Simulation summary

| crystal | space group | case | measured | theory | remark | result |
|---|---|---|---|---|---|---|
| AlGa3P4 | P-43m | Ni substituting for Ga, 1 in 12 | - | r2SCAN meta-GGA | - | energy of substitution 1.9 eV |
| trigonal ordered W₀.₅Mo₀.₅SeTe | P3m1 | neutral Se vacancy (site 3 of 4), 36-atom supercell, referenced to the pure elements | - | PET-OMat-S (machine-learned potential) | doubtful: it includes the strain energy of another functional's geometry | E_f 3.0 eV |
| (010) monoclinic ordered BiSbTe₂.₅Se₀.₅ surface | Cm | 4.3 Å thick film | - | MACE-MPA-0 (machine-learned potential) | - | surface formation energy 0.2 J/m^2 |
| monoclinic SnGeSi₄ | Cm | - | - | GGA-PBEsol | - | volume 23 Å³ per atom |
| (010) orthorhombic MnFeB₂ surface | Pmc2₁ | 4.0 Å thick film | - | GGA-PBEsol | - | density of states within about 0.2 eV of the Fermi energy 0.768 states/eV per atom; spin polarization P close to the Fermi level 14.89 %; maximum local spin moment 2.081 Bohr magnetons |
| SnGe | F-43m | - | - | r2SCAN meta-GGA | - | density of states within about 0.4 eV of the Fermi energy 0.044 states/eV per atom; isotropic shear modulus μ (Hill approximation) 36.11 GPa; VRH-averaged elastic modulus E 88.77 GPa; c11 89.00 GPa; c12 37.44 GPa; c44 45.25 GPa |
| (110) C11b WSi₂ surface | - | 4.5 Å thick film | WSi2 (I4/mmm): work function 4.62 eV | DFT-LDA | - | electron work function 4.6 eV |
| Hf4ZrN5 | R-3m | neutral N vacancy (site 2 of 3), 40-atom cell | - | GGA-PBEsol | - | average outward relaxation of the first-neighbor shell around the defect 0.034 angstrom; displacement d_max of the most displaced host atom 0.035 angstrom |
| rhombohedral Co₃Ge₂Se₂ | R-3m | - | - | GGA-PBEsol | - | length of lattice vector a 5.142 angstrom; unit-cell edge length c 13.06 angstrom; mass density 7.994 g/cm^3; mean nearest-neighbor separation 2.343 angstrom; average distance between Se and its 3 nearest neighbours 2.239 angstrom |
| KCaCO3F | P-6m2 | (11-20) surface, 12.9 Å film | - | r2SCAN meta-GGA | - | CBM depth below vacuum 1.4 eV |
| (100) D022 NbPd₃ surface | I4/mmm | 3.9 Å thick film | - | GGA-PBEsol | - | electron work function 4.9 eV |
| monoclinic ScGaYAlN₄ | Pm | neutral antisite Y on the Sc sublattice, 32-atom supercell, referenced to the pure elements | - | r2SCAN meta-GGA | - | E_f 0.5 eV |